Q: What does DFT-HSE06 give for As on Ga's site near the interface of Al2O3 on cation-terminated In0.5Ga0.5As(001) (3.1 Å into the In0.5Ga0.5As from interface 1, the upper cation-terminated (001) face of In0.5Ga0.5As against Al2O3, at a site bonded to 4 As) (remark: one site in one model; this method missed its lab check)?
A: The Fermi contact coupling of 75As at the atom carrying the most spin, charge state +1 is 275.5 MHz.